Calculated properties

Formula & Space group & Case & Method & Shortest Ni–O separation, defect charge +4 [Å] & Shortest Ni–O separation, defect charge +3 [Å] & Shortest Ni–O separation, defect charge +2 [Å] & Shortest Ni–O separation, defect charge +1 [Å] & Shortest Ni–O separation, defect charge 0 [Å] \\
\hline
rhombohedral TiBaO3 & R3m & interstitial Ni (Ni_{i}) & r²SCAN & 1.80 & 1.80 & 1.87 & 1.96 & 1.78 \\